First-principles data

Task: estimate the rev-vdW-DF2 result for WC-type ruthenium carbide (remark: not checked against measurements; has imaginary modes).
Answer: harmonic enthalpy of formation at 298 K 0.546 eV/atom

Q: What does r2SCAN+rVV10//rev-vdW-DF2 give for ZnI2 (zinc iodide) in #142 (remark: not checked against measurements)?
A: The harmonic enthalpy of formation at 298 K (from solid Zn and I2 gas at 1 bar) is -0.929 eV/atom.

Q: What does rev-vdW-DF2 give for HfP2 (hafnium diphosphide) in #62 (remark: not checked against measurements)?
A: The harmonic enthalpy of formation at 298 K (from solid Hf and black phosphorus) is -0.976 eV/atom.

Task: estimate the RPBE//rev-vdW-DF2 result for Ta2N (ditantalum nitride) in #162 (remark: not checked against measurements).
Answer: harmonic enthalpy of formation at 298 K (from solid Ta and N2 gas at 1 bar) -0.783 eV/atom

Task: estimate the rev-vdW-DF2 result for epsilon-zirconium dihydride in #139 (remark: not checked against measurements).
Answer: harmonic enthalpy of formation at 298 K (from solid Zr and H2 gas at 1 bar) -0.575 eV/atom

Q: What does RPBE//rev-vdW-DF2 give for δ-MoN in P63mc (remark: not checked against measurements)?
A: The harmonic enthalpy of formation at 298 K (from solid Mo and N2 gas at 1 bar) is -0.223 eV/atom.

Task: estimate the rev-vdW-DF2 result for Ru4Si3 in #62.
Answer: harmonic enthalpy of formation at 298 K -0.491 eV/atom

Q: What does optB88-vdW//rev-vdW-DF2 give for PtF5 (platinum pentafluoride) in #14 (remark: not checked against measurements; open d shells are described poorly without a U)?
A: The harmonic enthalpy of formation at 298 K (from solid Pt and F2 gas at 1 bar) is -1.269 eV/atom.

Task: estimate the rev-vdW-DF2 result for WO2Cl2 (tungsten(VI) dichloride dioxide) in #26 (remark: not checked against measurements; has imaginary modes).
Answer: harmonic enthalpy of formation at 298 K (from solid W and O2 gas at 1 bar and Cl2 gas at 1 bar) -1.719 eV/atom

Q: What does RPBE//rev-vdW-DF2 give for orthorhombic tungsten phosphide (remark: not checked against measurements)?
A: The harmonic enthalpy of formation at 298 K (from solid W and black phosphorus) is -0.358 eV/atom.

Task: estimate the r2SCAN+rVV10//rev-vdW-DF2 result for ZrB12 (zirconium dodecaboride) in #225 (remark: not checked against measurements).
Answer: harmonic enthalpy of formation at 298 K -0.238 eV/atom

Task: estimate the rev-vdW-DF2 result for anti-NiAs-type MoH (remark: not checked against measurements).
Answer: harmonic enthalpy of formation at 298 K (from solid Mo and H2 gas at 1 bar) -0.008 eV/atom